DFT results

interstitial H near the Ge(001)/GeO2 interface, site in a-GeO2 at 5.0 Å from interface no. 1, coordinated by 1 O in the +1 state and by 1 O in the -1 state
functional: hybrid DFT (HSE06)
remark: one site in one model; shallow levels aren't counted; includes a wider rearrangement of the stack; the H stays a proton, with its electrons on the stack's own atoms; its depth differs with its charge
stable charge with the Fermi level at the VBM of Ge: 1 e
stable charge with the Fermi level at the CBM of Ge: -1 e